First-principles data

With DFT-PBEsol, we obtain for Ba₂ZrTaO₆ (Fm-3m, #225) a DOS within ~0.4 eV of EF of 0.190 states/eV per atom, a shear modulus (VRH average) of 92.96 GPa, a Young's modulus E in the Hill approximation of 237.4 GPa, an ω_max(Γ) of the simulation cell of 765.0 cm⁻¹, a ν (Hill average) of 0.277 and an isotropic aggregate VP of 6.296 km s⁻¹.
With rVV10, we obtain for an ultrathin sheet of ordered MoS₁.₅Se₀.₅ (Pm, #6) (1 layer) (remark: doubtful) an electron affinity (EA) of 4.6 eV.
Calculations on a neutral C interstitial in TiNbGe4 (Amm2) (30-atom cell) with DFT-PBE yield a largest displacement of a host atom of 0.233 Å.
Calculations on ordered HgS₀.₅Se₀.₅ (11-20) (P3m1, #156) (6.5 Å film) with DFT-PBE yield an E_surf of 0.1 J m⁻².
With DFT-PBEsol, we obtain for MnNiP (P-62m, #189) a DOS within ~0.4 eV of EF of 0.646 states/eV per atom, a spin polarisation near the Fermi level of -47.33 % and a largest local magnetic moment (spin contribution) of 2.151 Bohr magnetons.
Calculations on a (110)-oriented film of gallium antimonide (about 9 Å thick, with P for the outermost Sb) with hybrid DFT (HSE06) yield an IP of 5.2 eV.
With MACE-MPA-0 (machine-learned potential), we obtain for MgZn₅O₆ (C2, #5) a lowest zone-centre optic mode frequency (negative when imaginary) of 110.6 cm⁻¹.
With DFT-PBE, we obtain for TiAl2 (I41/amd) a heat of formation of -0.4 eV per atom.
Calculations on AuSn₃ (110) (P4/mmm, #123) (6.3 Å film) with DFT-PBEsol yield a work function Φ of 4.2 eV.
With DFT-PBE, we obtain for a (100)-oriented film of iridium dioxide (about 11 Å thick, with S for the outermost O) a work function Φ of 5.3 eV.
Calculations on Mg2Hg2SeS3 (Fmm2) with DFT (r2SCAN) yield a lattice parameter a of 8.328 Å, a b of 8.357 Å and a unit-cell parameter c of 11.54 Å.
Calculations on O substituting for P in Al2PAs (P-4m2) (1 in 8) with SevenNet-l3i5 (machine-learned potential) yield a ΔE_sub of -1.3 eV.
With DFT-PBE, we obtain for neutral V_W (site 1 of 2) in ordered W₀.₅Mo₀.₅S₁.₂₅Se₀.₇₅ (P3m1, #156) (36-atom cell) a largest local magnetic moment (spin contribution) of 0.000 Bohr magnetons.
With mBJ, we obtain for NaLaZr₂O₆ (Imm2, #44) a conduction-band effective mass of 2.40 m0.
Calculations on ordered NbAs₀.₅P₀.₅ (Pc, #7) with DFT-PBEsol yield a heat of formation of -0.9 eV per atom.
Calculations on cinnabar cadmium telluride (10-10) (17.0 Å film) with DFT-PBEsol yield an E_surf of 0.5 J m⁻².
With DFT (r2SCAN), we obtain for HfTa₂C₃ (010) (Immm, #71) (4.5 Å film) an E_surf of 1.9 J m⁻².
With r2SCAN+SOC, we obtain for WC-type niobium mononitride (P-6m2, #187) (remark: doubtful: it includes the strain energy of another functional's geometry) a heat of formation of -1.3 eV per atom. In experiments on NbN (hexagonal), the formation enthalpy is -55.9 kcal/mol (298 K).
With DFT-PBE, we obtain for AuTl₂ (101) (I4/mcm, #140) (6.8 Å film) a work function Φ of 3.6 eV.
With r2SCAN0, we obtain for neutral V_Ge in antifluorite magnesium germanide (24-atom cell) a computed HOMO-LUMO gap of 0.000 eV.
Calculations on Hf2TiVO8 (Cm) with DFT (r2SCAN) yield an average distance from Ti to its 5 nearest neighbors of 1.970 Å and an average distance from Hf to its 5 nearest neighbors of 2.034 Å.
With DFT (LDA), we obtain for O_B in AlB2-type magnesium diboride (P6/mmm, #191) (1 in 16) a DOS within ~0.4 eV of EF of 0.211 states/eV per atom.
With DFT (r2SCAN), we obtain for ordered Hg₀.₆Cd₀.₄Se₀.₂Te₀.₈ (Cm, #8) a V/N of 34 Å³/atom.
Calculations on Zr₃C₂ (0001) (R-3c, #167) (8.0 Å film) with vdW-DF-C09 (remark: doubtful: it includes the strain energy of another functional's geometry) yield an E_surf of 1.5 J m⁻².